DFT results

Task: estimate the MACE-MPA-0 (machine-learned potential) result for Ba2HfOS3 (space group Immm).
Answer: bulk elastic modulus 60 GPa

Task: estimate the SevenNet-0 (machine-learned potential) result for MnP-type zirconium monotelluride.
Answer: bulk elastic modulus 99 GPa

Task: estimate the SevenNet-l3i5 (machine-learned potential) result for NbTaGe (space group Pnma).
Answer: bulk elastic modulus 189 GPa

Task: estimate the r2SCAN+D3(BJ) result for Al2Se2S3 (space group C2/m).
Answer: bulk elastic modulus 24 GPa

Q: What does vdW-DF3-opt2 give for CsCl-type H4NF?
A: The bulk elastic modulus is 53 GPa.

Q: What does r2SCAN+rVV10 give for HfNbSe3Te (space group Pm)?
A: The bulk elastic modulus is 37 GPa.

Task: estimate the r2SCAN result for Rh2ZnPdBi8 (space group I4/mmm).
Answer: bulk elastic modulus 78 GPa

Task: estimate the SevenNet-l3i5 (machine-learned potential) result for Zr2TaMoC4 (space group R3m).
Answer: bulk elastic modulus 272 GPa

Task: estimate the PBEsol result for MoW4Ta3 (space group P4/mmm).
Answer: bulk elastic modulus 274 GPa

Q: What does PBEsol give for SnPbSTe (space group Cm)?
A: The bulk elastic modulus is 39 GPa.

Q: What does SG4 give for Cd4Hg2SeSTe4 (space group C222)?
A: The bulk elastic modulus is 45 GPa.

Q: What does PET-OMat-S (machine-learned potential) give for In5AgAu3 (space group I-4m2)?
A: The bulk elastic modulus is 54 GPa.

Task: estimate the PBEsol result for Fe3Cr5Mn3Si5 (space group R3m) (remark: doubtful).
Answer: bulk elastic modulus 202 GPa

Task: estimate the EAM (force field) result for Ti6MoCo5 (space group Immm).
Answer: bulk elastic modulus 127 GPa

Q: What does MACE-MPA-0 (machine-learned potential) give for Ni5Al (space group P-62m)?
A: The bulk elastic modulus is 176 GPa.

Task: estimate the PET-MAD-S 1.6 (machine-learned potential) result for AuAgV4S8 (space group Cm).
Answer: bulk elastic modulus 69 GPa